Formula  Space group  Case  Method  Remark  Result  measured
SnMoS4  P2/m  -  optB88-vdW  -  density of states within about 0.2 eV of the Fermi level 0.388 states/eV per atom  -
Nb2C  P-3m1  +2.25% biaxial strain in the (10-10) plane, other dimensions held  TM  -  density of states within about 0.2 eV of the Fermi level 0.413 states/eV per atom; mean Fermi velocity 2.928 10⁵ m/s; energy relative to the unstrained cell 22.65 meV/atom; mean in-plane stress, positive in tension 11.16 GPa  -
Hf3SSe3Te2  P3m1, #156  -  r2SCAN+D3(BJ)  -  density of states within about 0.2 eV of the Fermi level 0.157 states/eV per atom  -
Tm2PdPtAs2  P-4m2  -  DFT-PBEsol  doubtful: the average over energy may be far from the value at the Fermi level itself, and can even change the other way  density of states within about 0.2 eV of the Fermi level 3.223 states/eV per atom  -
γ-TiAl  P4/mmm, #123  -  v2-sregTM  -  density of states within about 0.2 eV of the Fermi level 0.869 states/eV per atom; mean Fermi velocity 3.779 10⁵ m/s  -
Zr2Si  I4/mcm, #140  -  DFT (LDA)  -  density of states within about 0.2 eV of the Fermi level 0.546 states/eV per atom  -
Hf6Bi2As  P-62m, #189  on the lattice of Hf6Sb2As  DFT-r2SCAN  -  density of states within about 0.2 eV of the Fermi level 0.601 states/eV per atom; shear modulus (Hill average) 54.10 GPa; Young's modulus (Hill average) 143.9 GPa; elastic constant C11 208.3 GPa; elastic constant C12 122.1 GPa; elastic constant C13 106.1 GPa  -
HfZrSe2Te2  Cm  -  rev-vdW-DF2  -  density of states within about 0.2 eV of the Fermi level 0.220 states/eV per atom  -
NiSbSn  R-3m, #166  -1% biaxial strain in the (0001) plane  DFT-PBEsol  -  density of states within about 0.2 eV of the Fermi level 0.536 states/eV per atom; energy relative to the unstrained cell 0.379 meV/atom; mean in-plane stress, positive in tension -0.314 GPa  -
Mn3Si  Fm-3m, #225  +0.5% uniaxial strain along [111]  DFT-PBEsol  doubtful  density of states within about 0.2 eV of the Fermi level 0.978 states/eV per atom; mean Fermi velocity 1.802 10⁵ m/s; spin polarisation near the Fermi level 74.15 %; largest spin moment on one atom 2.254 μB; magnetocrystalline anisotropy (positive for an easy axis) -0.002 meV/atom; magnetocrystalline anisotropy per volume (positive for an easy axis) -0.023 MJ/m³  unstrained Mn3Si (DO3, Fm-3m): ordered moment 0.19 μB (for Mn, A,C site)
MgScTa  I4mm  -  MS2  -  density of states within about 0.2 eV of the Fermi level 0.563 states/eV per atom; mean Fermi velocity 2.671 10⁵ m/s  -
Ti4FeAl5  P4/mmm, #123  on the lattice of Mn4FeAl5  DFT-r2SCAN  doubtful: it relaxed to a cell whose proportions differ from the given one's by over 8%  density of states within about 0.2 eV of the Fermi level 0.686 states/eV per atom  -
cubic Laves phase UIr2  -  -  optPBE-vdW  -  density of states within about 0.2 eV of the Fermi level 1.742 states/eV per atom; spin polarisation near the Fermi level 39.85 %; largest spin moment on one atom 1.565 μB  -
TbMn4Au  F-43m, #216  -  DFT-PBEsol  not the ground state  density of states within about 0.2 eV of the Fermi level 2.554 states/eV per atom; spin polarisation near the Fermi level -23.26 %; largest spin moment on one atom 5.956 μB  -
MgZnPt6  Fm-3m, #225  -2.4% biaxial strain in the (111) plane  WC  -  density of states within about 0.2 eV of the Fermi level 0.852 states/eV per atom  -
Cr3C2  Cmcm, #63  +1% biaxial strain in the (001) plane  DFT-r2SCAN  -  density of states within about 0.2 eV of the Fermi level 0.690 states/eV per atom; energy relative to the unstrained cell 3.003 meV/atom; mean in-plane stress, positive in tension 5.584 GPa  -